Calculated properties

With r²SCAN, we obtain for SnRhSb (P2_1/c, no. 14) an ωp of 3.05 eV, a √⟨v_F²⟩ of 3.95 ×10⁵ m/s, a bulk resistivity × electron mean free path of 24.0 ×10⁻¹⁶ Ω m², a min. plasma freq. of 2.68 eV, a maximum plasma frequency of 3.53 eV and a ρλ along the most favorable axis of 20.3 ×10⁻¹⁶ Ω m².
With r²SCAN, we obtain for CaAs2 (Pnma) an ωp of 1.05 eV, a √⟨v_F²⟩ of 3.90 ×10⁵ m/s, a bulk resistivity × electron mean free path of 188 ×10⁻¹⁶ Ω m², a min. plasma freq. of 0.46 eV, a maximum plasma frequency of 1.62 eV and a ρλ along the most favorable axis of 91.4 ×10⁻¹⁶ Ω m².
With r²SCAN, we obtain for Ta4Ti2Si3C3 (C2/c, no. 15) an ωp of 4.39 eV, a √⟨v_F²⟩ of 4.52 ×10⁵ m/s, a bulk resistivity × electron mean free path of 13.3 ×10⁻¹⁶ Ω m², a min. plasma freq. of 3.74 eV, a maximum plasma frequency of 4.74 eV and a ρλ along the most favorable axis of 11.9 ×10⁻¹⁶ Ω m².
Calculations on SnInTi4 (C2/m, no. 12) with r²SCAN yield an ωp of 3.31 eV, a √⟨v_F²⟩ of 3.43 ×10⁵ m/s, a bulk resistivity × electron mean free path of 16.7 ×10⁻¹⁶ Ω m², a min. plasma freq. of 1.77 eV, a maximum plasma frequency of 4.81 eV and a ρλ along the most favorable axis of 8.82 ×10⁻¹⁶ Ω m².
With r²SCAN, we obtain for Au4Pd5Ti (C2/m, no. 12) an ωp of 3.63 eV, a √⟨v_F²⟩ of 4.43 ×10⁵ m/s, a bulk resistivity × electron mean free path of 18.3 ×10⁻¹⁶ Ω m², a min. plasma freq. of 3.02 eV, a maximum plasma frequency of 4.28 eV and a ρλ along the most favorable axis of 15.5 ×10⁻¹⁶ Ω m².
Calculations on Nb4CuGaC2 (P-6m2) with r²SCAN yield an ωp of 2.87 eV, a √⟨v_F²⟩ of 3.20 ×10⁵ m/s, a bulk resistivity × electron mean free path of 21.3 ×10⁻¹⁶ Ω m², a min. plasma freq. of 1.97 eV, a maximum plasma frequency of 3.23 eV and a ρλ along the most favorable axis of 16.6 ×10⁻¹⁶ Ω m².
With r²SCAN, we obtain for Au2AgMg (I4/mmm, no. 139) an ωp of 8.74 eV, a √⟨v_F²⟩ of 13.8 ×10⁵ m/s, a bulk resistivity × electron mean free path of 9.01 ×10⁻¹⁶ Ω m², a min. plasma freq. of 8.41 eV, a maximum plasma frequency of 8.90 eV and a ρλ along the most favorable axis of 8.86 ×10⁻¹⁶ Ω m².
With r²SCAN, we obtain for TaAuS2 (P-6m2, no. 187) an ωp of 1.38 eV, a √⟨v_F²⟩ of 3.87 ×10⁵ m/s, a bulk resistivity × electron mean free path of 104 ×10⁻¹⁶ Ω m², a min. plasma freq. of 1.34 eV, a maximum plasma frequency of 1.45 eV and a ρλ along the most favorable axis of 103 ×10⁻¹⁶ Ω m².
With r²SCAN, we obtain for Mg4Ba2GeSi3 (P-4m2, no. 115) an ωp of 4.24 eV, a √⟨v_F²⟩ of 8.87 ×10⁵ m/s, a bulk resistivity × electron mean free path of 27.8 ×10⁻¹⁶ Ω m², a min. plasma freq. of 0.49 eV, a maximum plasma frequency of 5.18 eV and a ρλ along the most favorable axis of 18.7 ×10⁻¹⁶ Ω m².
Calculations on CuPd6Ti (P4/mmm, no. 123) with r²SCAN yield an ωp of 4.16 eV, a √⟨v_F²⟩ of 3.56 ×10⁵ m/s, a bulk resistivity × electron mean free path of 11.4 ×10⁻¹⁶ Ω m², a min. plasma freq. of 4.10 eV, a maximum plasma frequency of 4.18 eV and a ρλ along the most favorable axis of 11.3 ×10⁻¹⁶ Ω m².
With r²SCAN, we obtain for Cu5AlP (P4/mmm) an ωp of 6.45 eV, a √⟨v_F²⟩ of 8.41 ×10⁵ m/s, a bulk resistivity × electron mean free path of 10.4 ×10⁻¹⁶ Ω m², a min. plasma freq. of 6.45 eV, a maximum plasma frequency of 6.46 eV and a ρλ along the most favorable axis of 10.4 ×10⁻¹⁶ Ω m².
Calculations on Sr2Ca3As3 (P63/mcm) with r2SCAN+rVV10 yield an ωp of 0.84 eV, a √⟨v_F²⟩ of 2.90 ×10⁵ m/s, a bulk resistivity × electron mean free path of 210 ×10⁻¹⁶ Ω m², a min. plasma freq. of 0.57 eV, a maximum plasma frequency of 1.21 eV and a ρλ along the most favorable axis of 109 ×10⁻¹⁶ Ω m².
Calculations on Bi2SnY (P4/mmm, no. 123) with r2SCAN+rVV10 yield an ωp of 6.24 eV, a √⟨v_F²⟩ of 9.47 ×10⁵ m/s, a bulk resistivity × electron mean free path of 12.9 ×10⁻¹⁶ Ω m², a min. plasma freq. of 5.06 eV, a maximum plasma frequency of 8.11 eV and a ρλ along the most favorable axis of 8.24 ×10⁻¹⁶ Ω m².
Calculations on Ga9Hf2Mg (P4/mmm, no. 123) with r²SCAN yield an ωp of 6.07 eV, a √⟨v_F²⟩ of 8.21 ×10⁵ m/s, a bulk resistivity × electron mean free path of 12.0 ×10⁻¹⁶ Ω m², a min. plasma freq. of 5.68 eV, a maximum plasma frequency of 6.25 eV and a ρλ along the most favorable axis of 11.4 ×10⁻¹⁶ Ω m².
With r²SCAN, we obtain for NiGe2 (C2/m, no. 12) an ωp of 5.05 eV, a √⟨v_F²⟩ of 7.03 ×10⁵ m/s, a bulk resistivity × electron mean free path of 14.9 ×10⁻¹⁶ Ω m², a min. plasma freq. of 3.52 eV, a maximum plasma frequency of 6.02 eV and a ρλ along the most favorable axis of 11.1 ×10⁻¹⁶ Ω m².
Calculations on Y8SiTe4S3 (R-3m, no. 166) with r2SCAN+rVV10 yield an ωp of 3.11 eV, a √⟨v_F²⟩ of 4.94 ×10⁵ m/s, a bulk resistivity × electron mean free path of 27.1 ×10⁻¹⁶ Ω m², a min. plasma freq. of 2.06 eV, a maximum plasma frequency of 3.52 eV and a ρλ along the most favorable axis of 21.5 ×10⁻¹⁶ Ω m².